When In3AlP3As (Amm2) ((010) biaxial strain, ε = +2.4%) is calculated with DFT (PBEsol), the calculated VBM–CBM gap is 0.5 eV.
We ran DFT (PBEsol) on ScRhAu4 (C2/m) and found that its ΔHf is -0.4 eV/atom.